Simulation summary

With DFT-PBE, we obtain for HfCoGe2Si2 (R3m, no. 160) a near-Fermi-level density of states (DOS, window half-width ≈ 0.2 eV) of 0.287 states/eV per atom.
Calculations on GeSn4C (Cm, no. 8) with MS2 yield a near-Fermi-level density of states (DOS, window half-width ≈ 0.2 eV) of 0.136 states/eV per atom.
With DFT (LDA), we obtain for GeSb2S4 (R3m, no. 160) (at the lattice parameters of GeSb2Se4) (remark: doubtful) a near-Fermi-level density of states (DOS, window half-width ≈ 0.2 eV) of 0.117 states/eV per atom.
Calculations on LaAu3SiAl (P2/m, no. 10) (-4.5% strain along [100], no Poisson relaxation) with r²SCAN+D4 yield a near-Fermi-level density of states (DOS, window half-width ≈ 0.2 eV) of 0.341 states/eV per atom.
With LDA (VWN), we obtain for copper thiogallate (P4/mmm, no. 123) ([001] axis strained uniaxially by -0.8%) a near-Fermi-level density of states (DOS, window half-width ≈ 0.2 eV) of 0.370 states/eV per atom and a Fermi-surface average of v_F of 7.168 10⁵ m/s.
With DFT-PBEsol, we obtain for Sr2CdFeO4 (I4/mmm, no. 139) ((100) biaxial strain, ε = -2.4%) a near-Fermi-level density of states (DOS, window half-width ≈ 0.2 eV) of 0.499 states/eV per atom, a degree of spin polarisation around E_F of -65.69 %, a maximum spin magnetic moment on a single atom of 2.452 Bohr magnetons, an E(ε) − E(0) of 11.02 meV/atom and an average in-plane stress (tensile positive) of -5.060 GPa.
With MS2, we obtain for NbP (P-6m2) (+1.5% biaxial strain in the (0001) plane) a near-Fermi-level density of states (DOS, window half-width ≈ 0.2 eV) of 0.244 states/eV per atom and a Fermi-surface average of v_F of 3.411 10⁵ m/s.
Calculations on SrVO3 (Pm-3m) (on the lattice of SrMoO3) with DFT-PBEsol yield a near-Fermi-level density of states (DOS, window half-width ≈ 0.2 eV) of 0.374 states/eV per atom.
Calculations on PtPd3Ge2Si2 (Pm, no. 6) with DFT-PBEsol yield a near-Fermi-level density of states (DOS, window half-width ≈ 0.2 eV) of 0.253 states/eV per atom.
With PBE+D3(BJ), we obtain for Ti3Se4Te2 (P-3m1, no. 164) (at the lattice parameters of Hf3Se4Te2) (remark: doubtful) a near-Fermi-level density of states (DOS, window half-width ≈ 0.2 eV) of 0.397 states/eV per atom.
Calculations on Mn2AlSb3 (P-6m2) (at 9 GPa) with DFT (LDA) (remark: doubtful) yield a near-Fermi-level density of states (DOS, window half-width ≈ 0.2 eV) of 0.590 states/eV per atom.
With DFT-PBE, we obtain for Mn2AlSb (P21, no. 4) (+2% strain along [001], no Poisson relaxation) a near-Fermi-level density of states (DOS, window half-width ≈ 0.2 eV) of 0.546 states/eV per atom, a degree of spin polarisation around E_F of -36.82 %, a maximum spin magnetic moment on a single atom of 2.458 Bohr magnetons, an E(ε) − E(0) of 3.262 meV/atom and a longitudinal stress in uniaxial tension (+) or compression (−) of 3.411 GPa.